With r²SCAN+rVV10, we obtain for Ta5W [C2/m] a volume per atom of 17.5 Å³ per atom. With r2SCAN, we obtain for the Fe5CoGa2 (001) surface [#115] a surface energy σ of 2.06 J m-2. Calculations on the FeCoB (130) surface [#69] with r2SCAN yield a surface energy σ of 2.71 J m-2. Experimentally, SiO2 (phase not stated) has a band gap of 9.0 eV (300 K). Calculations on siliceous ferrierite (SiO2) [#71] with HSE06 yield a computed bandgap of 7.48 eV. Calculations on V_Cd^× in Y2Au3Cd3 [#160] (Cd-rich) with r2SCAN yield an E_f of 0.20 eV. Calculations on the Sc2IrAg (111) surface [#225] with r²SCAN+rVV10 yield a surface energy σ of 1.63 J m-2. With HSE06, we obtain for CsTlO2 [#194] a computed bandgap of 2.15 eV. With r²SCAN+U, for its lowest face, we obtain for PbBiNi2O6 [#146] a surface formation energy per unit area of 0.69 J m-2 and a WF of 4.80 eV. With r2SCAN, we obtain for the Ca2Au3Ga5 (101) surface [#72] a surface energy σ of 0.77 J m-2. Calculations on the NbCoB2 (112) surface [#62] (no spin) with PBEsol yield a surface energy σ of 3.36 J m-2. With r²SCAN+rVV10, we obtain for KCuSe [P63/mmc] a bulk elastic modulus of 43 GPa. With r2SCAN, we obtain for C_i in TaV5C4 [#12] a binding energy of a single interstitial C atom of 1.38 eV, a ΔV_rel(C_i) of 3.9 Å³ and a change in total magnetic moment of the cell on adding one C atom of 0.00 μ_B. As measured, CdSnO3 (phase not stated) has a bulk modulus of 185 GPa. Calculations on perovskite CdSnO3 with r2SCAN yield a bulk elastic modulus of 186 GPa. Calculations on the Zr4SiC2 (0001) surface [#194] with r2SCAN (remark: on (0001), next to Zr) yield a dissociation barrier of adsorbed NH3 (r2SCAN) of 0.20 eV, a r2SCAN transition-state energy for NH3 dissociation of -0.732 eV and a NH3 dissociated-state energy with the fragments next to each other (r2SCAN meta-GGA) of -3.52 eV. Calculations on the Ta3MnFe8 (01-11) surface [#156] with r2SCAN yield a surface energy σ of 2.81 J m-2. Calculations on the (20-1) surface of Mg2IrGe2 [C2/m] with r2SCAN yield a surface energy σ of 0.91 J m-2.